Computed values

Within r2SCAN, intermetallic Rh4PdAl5 (space group P4/mmm) is found to have a lattice constant a of 2.952 Å and a lattice parameter c of 15.41 Å.

Within r2SCAN, scandium platinum iridium germanide (Sc2Pt3IrGe4) (space group C222) is found to have a lattice constant a of 5.630 Å, a unit cell dimension b of 5.637 Å and a lattice parameter c of 10.90 Å.

Si at the vanadium position (Si(V)) in TiAl3-type Pt3V (substituted fraction x = 1/8) was studied in r2SCAN (remark: doubtful), where its lattice constant a equals 3.870 Å, its lattice parameter c equals 7.862 Å, its mean dopant–neighbour distance over the 12 closest atoms equals 2.756 Å and its volume change per atom equals -0.051 %.

Br substituting for S (next to 1 Pb, 3 Rb and 2 Th) in Rb2ThPbS4 (space group P2/m) (25% Br) was studied in r2SCAN, where its lattice constant a equals 7.664 Å, its unit cell dimension b equals 4.123 Å, its lattice parameter c equals 8.162 Å, its mean dopant–neighbour distance over the 6 closest atoms equals 3.268 Å and its volume change per atom equals 2.070 %.

Zn at the Ag position (ZnAg) in AgBC4N4 (space group P-43m) (x_Zn = 14.3%) was studied in r2SCAN, where its lattice constant a equals 5.689 Å, its mean dopant–neighbour distance over the 4 closest atoms equals 1.947 Å and its volume change per atom equals -2.831 %.

intermetallic V5Cr (space group P6_3/mmc) was studied in r2SCAN, where its lattice constant a equals 4.953 Å and its lattice parameter c equals 7.511 Å.

Within r2SCAN, Rb substituting for K in KAuH3 (space group I4/mmm) (1 in 8) is found to have a lattice constant a of 5.853 Å, a lattice parameter c of 8.514 Å, a mean dopant–neighbour distance over the 12 closest atoms of 3.047 Å and a volume change per atom of 1.820 %.

Within r2SCAN, tungsten oxide (W3O8) (space group P2/c) is found to have a lattice constant a of 5.046 Å, a unit cell dimension b of 5.744 Å, a lattice parameter c of 10.47 Å and an interaxial angle β in the conventional cell of 118.8 degrees.

Pb at the S position (PbS) in β-GaS (substituted fraction x = 1/16) was studied in r²SCAN+D3(BJ), where its lattice constant a equals 3.572 Å, its lattice parameter c equals 16.19 Å, its mean dopant–neighbour distance over the 3 closest atoms equals 2.871 Å and its volume change per atom equals 4.258 %.

Within r2SCAN, W at the Cu position (WCu) in chalcostibite CuSbS2 (space group Pnma) (substituted fraction x = 1/8) is found to have a lattice constant a of 6.189 Å, a unit cell dimension b of 3.806 Å, a lattice parameter c of 14.23 Å, a mean dopant–neighbour distance over the 4 closest atoms of 2.392 Å and a volume change per atom of -0.275 %.

Within r2SCAN, ordered Al0.5Ga0.5N (space group P3m1) is found to have a lattice constant a of 3.146 Å, a lattice parameter c of 10.19 Å, a density ρ of 4.744 g/cm3, a mean nearest-neighbour (NN) spacing of 1.909 Å and a smallest interatomic separation of 1.893 Å.

intermetallic MgNi4Ga3 (space group R-3m) was studied in r2SCAN, where its lattice constant a equals 4.106 Å, its lattice parameter c equals 20.15 Å, its density ρ equals 7.928 g/cm3, its mean nearest-neighbour (NN) spacing equals 2.449 Å and its smallest interatomic separation equals 2.384 Å.

Ga6P4AsSb (space group Pm) was studied in r2SCAN, where its lattice constant a equals 6.859 Å, its unit cell dimension b equals 3.959 Å and its lattice parameter c equals 9.714 Å.

intermetallic Cu7Zn2Ga2 (space group Imm2) was studied in r2SCAN, where its lattice constant a equals 3.980 Å, its unit cell dimension b equals 11.04 Å, its lattice parameter c equals 6.383 Å, its density ρ equals 8.463 g/cm3, its mean nearest-neighbour (NN) spacing equals 2.477 Å and its smallest interatomic separation equals 2.438 Å.

Within r2SCAN, cubic quadruple perovskite Mn7LaO12 is found to have a lattice constant a of 7.457 Å.

Mg at the Ti position (MgTi) (site 2 of 2) in D024 Pt3Ti (substituted fraction x = 1/12) was studied in r2SCAN, where its lattice constant a equals 5.552 Å, its lattice parameter c equals 9.032 Å, its mean dopant–neighbour distance over the 12 closest atoms equals 2.808 Å and its volume change per atom equals -0.028 %.